Computed values

compound & symmetry & theory & result \\
\hline
monoclinic LaTlBr$_{4}$ & C2/c & r²SCAN with spin–orbit coupling & spin-orbit-induced spin splitting in the valence band 0.00 meV; spin-splitting parameter α of the valence band 0.00 eV Å; magnitude of the conduction-band spin splitting 0.00 meV; conduction-band spin-splitting constant α 0.00 eV Å \\
orthorhombic Pd$_{4}$GeAs & Pnma & DFT-r2SCAN & magnitude of e²qQ/h at the As site 46.7 MHz; highest-frequency As NQR line 26.2 MHz \\
Er2Co3Ge5 & C2/c & DFT-r2SCAN & modulus of rigidity 64.1 GPa; elastic modulus 165 GPa; transverse contraction ratio 0.29; mass per unit volume 9.20 g/cm³; bulk modulus (K) 128 GPa; A$_{U}$ 0.49 \\
orthorhombic Tl$_{2}$RbBr$_{3}$ & Immm & r²SCAN+rVV10 & average QTAIM charge of Rb 0.83 e; average QTAIM charge of Tl 0.67 e; average QTAIM charge of Br -0.72 e \\
MgAg2ZnGa & P3m1 & DFT-r2SCAN & plasma energy ħω_p 6.56 eV; root-mean-square Fermi velocity 11.0 ×10⁵ m/s; λ × ρ$_{0}$ 12.9 ×10⁻¹⁶ Ω m²; ħω_p,min 6.51 eV; ħω_p (max) 6.66 eV; ρ × λ (best axis) 12.2 ×10⁻¹⁶ Ω m² \\
orthorhombic Sn$_{4}$SeS$_{3}$ & Pmn2$_{1}$ & r²SCAN+rVV10 & formation energy from the elements -0.45 eV per atom \\
hexagonal Yb$_{5}$Si$_{3}$O$_{12}$S & P6$_{3}$/m & DFT-r2SCAN & d$_{NN}$(Si–O) 1.60 Å; d$_{NN}$(Yb–O) 2.25 Å; d$_{NN}$(Yb–S) 2.89 Å \\
monoclinic BiAc$_{2}$Rb$_{3}$S$_{6}$ & C2/m & r²SCAN+rVV10 & Bader volume averaged over Rb sites 28.6 Å^3; Bader volume averaged over Bi sites 23.1 Å^3; Bader volume averaged over Ac sites 25.1 Å^3; Bader volume averaged over S sites 35.6 Å^3 \\
Y3Sc2Cu3 & Immm & DFT-r2SCAN & stiffness matrix element C$_{44}$ 35.7 GPa; stiffness matrix element C$_{55}$ 34.8 GPa; stiffness matrix element C$_{66}$ 38.9 GPa \\
rhombohedral Zn$_{8}$CuCa$_{3}$ & R3m & DFT-r2SCAN & unscreened Drude plasma energy 4.67 eV; lowest plasmon energy 11.85 eV; plasmonic figure of merit −ε′/ε″ at 633 nm 0.72; solar-weighted absorptance of an optically thick sample 26 %; visible light transmittance of a 10 nm film 22 %; width of the hyperbolic frequency range 0.00 eV \\
Cs2Fe2P3O8F7 & Aea2 & r²SCAN+U & maximum spin moment within an atomic sphere 4.00 μB; average spin splitting within 1 eV below the valence band maximum 0.003 eV; average spin splitting in the lowest 1 eV of unoccupied states 0.002 eV; altermagnetic stabilisation energy, min E$_{other}$ − min E$_{AM}$ -0.1 meV per magnetic atom \\
PbPmInBr6 & P-31c & r²SCAN+rVV10 & electron effective mass in the ab plane 2.7 m_0; electron mass parallel to the c-axis 1.5 m_0 \\